Relaxed structures from a DFT study of F on O's site next to P on Si's site in ZrSiO4 (I41/amd)

They can include metastable forms, forms that only their symmetry keeps from distorting, and reference structures, such as a clean host or a free molecule. Many lattices were held, and may come from another functional. Learned potentials proposed many of the starting structures, and made any amorphous part.

A supercell with the defect (1 F, 63 O, 1 P, 15 Si and 16 Zr atoms), relaxed in r2SCAN:
96
Lattice="6.6228 6.6228 5.988 -6.6228 -6.6228 5.988 6.6228 -6.6228 -5.988" pbc="T T T"
O 6.623 -6.193 -4.826
Si 6.622 -4.973 -3.757
O 5.402 -4.965 -2.681
O 7.842 -4.965 -2.681
Zr 3.311 -4.951 -2.255
O 3.302 -9.49 -1.824
O 3.291 -7.043 -1.826
O 3.273 -2.861 -1.82
O 9.971 -2.861 -1.82
O 6.623 -2.886 -1.179
Si 3.303 -8.267 -0.758
Zr 6.622 -4.96 -0.765
Si 3.309 -1.64 -0.747
Si 9.935 -1.64 -0.747
O 2.093 -4.974 -0.324
O 4.528 -4.949 -0.335
O 2.091 -8.268 0.319
O 4.533 -8.262 0.3
O 4.539 -1.661 0.314
O 8.706 -1.661 0.314
O 2.111 -1.624 0.347
O 11.134 -1.624 0.347
Zr 0 -8.325 0.737
Si 3.315 -4.953 0.746
Zr 6.622 -1.694 0.734
Zr 0 -1.658 0.756
O 6.622 -6.155 1.126
F 6.623 0.355 1.077
O 0 -10.389 1.153
O 0 -6.217 1.212
O 0 -3.782 1.238
O 6.622 -3.751 1.176
O 3.297 -6.169 1.816
O 3.312 -3.738 1.82
O 3.323 0.456 1.836
O 9.922 0.456 1.835
Zr 3.317 -8.25 2.238
Si 6.623 -4.975 2.243
Zr 3.317 -1.644 2.242
Zr 9.928 -1.644 2.242
Si 0 -4.999 2.293
O -1.222 -8.31 2.663
O 1.22 -8.31 2.663
O -1.226 -1.664 2.686
O 1.226 -1.664 2.686
O 5.407 -1.644 2.656
O 7.837 -1.644 2.656
P 6.622 2.656 2.714
O 5.402 -4.988 3.308
O 7.843 -4.988 3.308
O 5.442 1.771 3.302
O 7.802 1.77 3.302
O -1.222 -4.99 3.353
O 1.221 -4.99 3.353
Si -0.001 -8.294 3.727
Zr -3.312 -4.962 3.749
Zr 3.312 -4.962 3.748
Si 0 -1.679 3.745
Si 6.622 -1.652 3.736
Zr 3.31 1.672 3.733
O -3.281 -7.045 4.17
O 3.28 -7.045 4.17
O 3.32 -2.867 4.164
O 3.331 -0.42 4.162
O -0.001 -7.075 4.793
O 0 -2.885 4.835
O 6.622 -2.889 4.795
O 0 -0.438 4.802
O 6.622 -0.437 4.819
O 6.622 3.746 5.01
Zr 6.622 -5.052 5.21
Si 3.319 -1.644 5.23
Zr 0 -5.001 5.261
Zr 6.622 1.611 5.355
O -4.524 -4.972 5.664
O -2.081 -4.965 5.679
O 2.081 -4.965 5.678
O 4.523 -4.972 5.664
O 4.529 1.649 5.664
O 2.094 1.674 5.653
O 2.089 -1.639 6.288
O 4.531 -1.645 6.307
Si -3.303 -4.957 6.741
Si 3.302 -4.957 6.741
Zr 0 -1.58 6.706
Si 3.307 1.67 6.735
O 0 -3.799 7.143
O -3.302 -3.732 7.808
O 3.3 -3.732 7.808
O 3.324 0.454 7.805
O 3.31 2.885 7.808
Zr 3.304 -1.628 8.226
O -1.251 -1.509 8.629
O 1.249 -1.509 8.629
Si -0.001 -1.843 9.678
O 0 -0.525 10.769

A supercell with the defect (1 F, 63 O, 1 P, 15 Si and 16 Zr atoms), relaxed in HSE06:
96
Lattice="6.6228 6.6228 5.988 -6.6228 -6.6228 5.988 6.6228 -6.6228 -5.988" pbc="T T T"
O 6.622 -6.191 -4.833
Si 6.622 -4.975 -3.759
O 5.406 -4.967 -2.678
O 7.838 -4.967 -2.678
Zr 3.313 -4.947 -2.254
O 3.303 -9.486 -1.827
O 3.291 -7.045 -1.831
O 3.276 -2.858 -1.823
O 9.969 -2.858 -1.823
O 6.622 -2.885 -1.177
Si 3.303 -8.265 -0.759
Zr 6.622 -4.963 -0.768
Si 3.31 -1.64 -0.747
Si 9.935 -1.64 -0.747
O 2.097 -4.975 -0.325
O 4.526 -4.949 -0.339
O 2.095 -8.267 0.322
O 4.53 -8.26 0.304
O 4.537 -1.662 0.317
O 8.708 -1.662 0.317
O 2.116 -1.625 0.352
O 11.129 -1.624 0.352
Zr 0 -8.327 0.735
Si 3.316 -4.952 0.748
Zr 6.622 -1.703 0.73
Zr 0 -1.658 0.755
O 0 -10.394 1.147
O 6.623 -6.155 1.122
F 6.623 0.344 1.06
O 0 -6.215 1.208
O 0 -3.788 1.235
O 6.623 -3.758 1.17
O 3.301 -6.165 1.822
O 3.314 -3.741 1.825
O 3.325 0.461 1.84
O 9.92 0.461 1.84
Zr 3.319 -8.248 2.236
Si 6.623 -4.977 2.242
Zr 3.318 -1.643 2.242
Zr 9.927 -1.643 2.242
Si 0 -5.001 2.295
O -1.219 -8.312 2.656
O 1.218 -8.311 2.656
O -1.223 -1.666 2.681
O 1.222 -1.666 2.681
O 5.41 -1.646 2.652
O 7.834 -1.646 2.652
P 6.622 2.662 2.722
O 5.406 -4.987 3.313
O 7.839 -4.987 3.313
O 5.445 1.781 3.317
O 7.8 1.781 3.317
O -1.218 -4.992 3.359
O 1.218 -4.992 3.359
Si -0.001 -8.297 3.723
Si 0 -1.681 3.745
Si 6.622 -1.651 3.735
Zr 3.309 1.676 3.734
Zr -3.312 -4.961 3.75
Zr 3.311 -4.961 3.75
O -3.283 -7.048 4.166
O 3.282 -7.047 4.166
O 3.319 -2.863 4.16
O 3.331 -0.422 4.157
O -0.001 -7.081 4.791
O -0.001 -2.883 4.841
O 6.622 -2.883 4.8
O 0 -0.443 4.806
O 6.622 -0.439 4.823
O 6.622 3.748 5.014
Zr 6.622 -5.051 5.207
Si 3.319 -1.643 5.229
Zr 0 -5.005 5.261
Zr 6.622 1.611 5.36
O 2.096 1.674 5.648
O -4.519 -4.972 5.66
O -2.084 -4.963 5.675
O 2.083 -4.963 5.675
O 4.519 -4.972 5.66
O 4.525 1.648 5.664
O 2.092 -1.637 6.291
O 4.527 -1.644 6.311
Si -3.303 -4.956 6.742
Si 3.301 -4.956 6.742
Zr 0 -1.581 6.705
Si 3.305 1.671 6.736
O 0 -3.801 7.151
O -3.303 -3.734 7.812
O 3.301 -3.734 7.812
O 3.321 0.458 7.81
O 3.308 2.882 7.814
Zr 3.302 -1.625 8.224
O -1.248 -1.515 8.623
O 1.247 -1.516 8.623
Si -0.001 -1.843 9.678
O 0 -0.528 10.773

A supercell with the defect (1 F, 63 O, 1 P, 15 Si and 16 Zr atoms), relaxed in PBEsol:
96
Lattice="6.6228 6.6228 5.988 -6.6228 -6.6228 5.988 6.6228 -6.6228 -5.988" pbc="T T T"
O 6.623 -6.195 -4.836
Si 6.622 -4.971 -3.756
O 5.4 -4.962 -2.669
O 7.845 -4.962 -2.669
Zr 3.31 -4.952 -2.255
O 3.303 -9.494 -1.835
O 3.291 -7.042 -1.837
O 3.273 -2.865 -1.832
O 9.972 -2.865 -1.832
O 6.622 -2.886 -1.167
Si 3.303 -8.269 -0.758
Zr 6.622 -4.959 -0.765
Si 3.308 -1.641 -0.747
Si 9.937 -1.641 -0.747
O 2.091 -4.975 -0.336
O 4.53 -4.951 -0.347
O 2.088 -8.27 0.33
O 4.536 -8.264 0.312
O 4.54 -1.661 0.325
O 8.704 -1.661 0.325
O 2.106 -1.626 0.357
O 11.138 -1.626 0.357
Zr 0 -8.321 0.737
Si 3.315 -4.954 0.746
Zr 6.622 -1.687 0.735
Zr 0 -1.656 0.76
O 0 -10.386 1.14
O 6.623 -6.156 1.116
F 6.623 0.361 1.071
O 0 -6.218 1.199
O 0 -3.777 1.224
O 6.622 -3.747 1.163
O 3.296 -6.173 1.828
O 3.312 -3.737 1.831
O 3.321 0.451 1.846
O 9.923 0.451 1.846
Zr 3.317 -8.253 2.238
Si 6.622 -4.972 2.243
Zr 3.317 -1.646 2.242
Zr 9.928 -1.646 2.242
Si 0 -4.998 2.29
O 5.405 -1.645 2.645
O 7.84 -1.645 2.645
O -1.224 -8.309 2.651
O 1.223 -8.309 2.651
O -1.229 -1.665 2.675
O 1.228 -1.664 2.675
P 6.622 2.666 2.717
O 5.399 -4.986 3.319
O 7.846 -4.986 3.319
O 5.44 1.765 3.314
O 7.805 1.766 3.315
O -1.224 -4.989 3.362
O 1.223 -4.989 3.362
Si -0.001 -8.294 3.726
Zr -3.312 -4.964 3.748
Zr 3.312 -4.963 3.748
Si 0 -1.679 3.746
Si 6.622 -1.654 3.737
Zr 3.312 1.671 3.733
O -3.282 -7.044 4.159
O 3.281 -7.044 4.159
O 3.319 -2.871 4.153
O 3.331 -0.419 4.151
O -0.001 -7.071 4.803
O -0.001 -2.887 4.847
O 6.622 -2.893 4.808
O -0.001 -0.435 4.813
O 6.622 -0.436 4.83
O 6.622 3.745 5.012
Zr 6.622 -5.047 5.212
Si 3.319 -1.646 5.23
Zr 0 -5 5.258
Zr 6.622 1.614 5.348
O 2.092 1.672 5.641
O -4.528 -4.974 5.652
O -2.08 -4.967 5.666
O 2.079 -4.966 5.666
O 4.527 -4.973 5.653
O 4.531 1.648 5.652
O 2.086 -1.641 6.3
O 4.534 -1.647 6.318
Si -3.304 -4.959 6.74
Si 3.303 -4.959 6.74
Zr 0 -1.581 6.709
Si 3.307 1.669 6.734
O 0 -3.797 7.132
O -3.301 -3.731 7.818
O 3.299 -3.731 7.818
O 3.325 0.45 7.816
O 3.31 2.886 7.819
Zr 3.305 -1.631 8.226
O -1.252 -1.504 8.619
O 1.251 -1.504 8.619
Si -0.001 -1.83 9.681
O 0 -0.517 10.782

A supercell with the defect (1 F, 63 O, 1 P, 15 Si and 16 Zr atoms), relaxed in RPBE:
96
Lattice="6.6228 6.6228 5.988 -6.6228 -6.6228 5.988 6.6228 -6.6228 -5.988" pbc="T T T"
O 6.622 -6.2 -4.827
Si 6.622 -4.973 -3.756
O 5.395 -4.964 -2.679
O 7.849 -4.964 -2.679
Zr 3.309 -4.949 -2.256
O 3.302 -9.496 -1.825
O 3.291 -7.036 -1.828
O 3.269 -2.867 -1.822
O 9.976 -2.867 -1.822
O 6.622 -2.89 -1.174
Si 3.303 -8.266 -0.758
Zr 6.622 -4.96 -0.766
Si 3.308 -1.639 -0.747
Si 9.937 -1.639 -0.747
O 2.087 -4.973 -0.329
O 4.534 -4.948 -0.338
O 2.084 -8.267 0.321
O 4.539 -8.265 0.303
O 4.545 -1.661 0.316
O 8.7 -1.661 0.316
O 2.103 -1.621 0.349
O 11.142 -1.621 0.349
Zr 0 -8.326 0.738
Si 3.314 -4.951 0.745
Zr 6.622 -1.689 0.738
Zr 0 -1.659 0.761
O 6.623 -6.16 1.123
F 6.623 0.36 1.101
O 0 -10.384 1.151
O 0 -6.224 1.208
O 0 -3.774 1.235
O 6.622 -3.743 1.175
O 3.295 -6.174 1.817
O 3.31 -3.73 1.822
O 3.323 0.45 1.836
O 9.921 0.45 1.836
Zr 3.317 -8.249 2.238
Si 6.622 -4.974 2.242
Zr 3.317 -1.642 2.242
Zr 9.927 -1.642 2.242
Si 0 -5 2.291
O -1.228 -8.31 2.663
O 1.227 -8.31 2.663
O -1.233 -1.665 2.684
O 1.232 -1.665 2.684
O 5.401 -1.645 2.656
O 7.844 -1.645 2.656
P 6.622 2.661 2.714
O 5.395 -4.989 3.309
O 7.85 -4.989 3.309
O 5.436 1.75 3.294
O 7.808 1.75 3.294
O -1.228 -4.991 3.354
O 1.227 -4.991 3.354
Si -0.001 -8.294 3.729
Zr -3.312 -4.96 3.748
Zr 3.311 -4.96 3.748
Si -0.001 -1.68 3.745
Si 6.622 -1.657 3.737
Zr 3.312 1.674 3.732
O -3.279 -7.038 4.168
O 3.278 -7.038 4.169
O 3.32 -2.874 4.163
O 3.332 -0.413 4.16
O -0.001 -7.068 4.8
O -0.001 -2.893 4.834
O 6.622 -2.9 4.798
O -0.001 -0.432 4.803
O 6.622 -0.434 4.82
O 6.622 3.74 5.008
Zr 6.622 -5.053 5.21
Si 3.319 -1.644 5.23
Zr -0.001 -5.002 5.26
Zr 6.622 1.607 5.349
O 2.088 1.676 5.65
O -4.532 -4.972 5.662
O -2.076 -4.964 5.676
O 2.075 -4.963 5.675
O 4.531 -4.971 5.662
O 4.535 1.651 5.66
O 2.083 -1.642 6.291
O 4.538 -1.644 6.31
Si -3.305 -4.956 6.74
Si 3.303 -4.956 6.74
Zr 0 -1.584 6.706
Si 3.307 1.672 6.733
O 0 -3.79 7.13
O -3.304 -3.724 7.809
O 3.302 -3.724 7.809
O 3.327 0.449 7.805
O 3.312 2.893 7.81
Zr 3.305 -1.627 8.226
O -1.256 -1.501 8.63
O 1.255 -1.502 8.63
Si -0.001 -1.837 9.68
O -0.001 -0.517 10.773
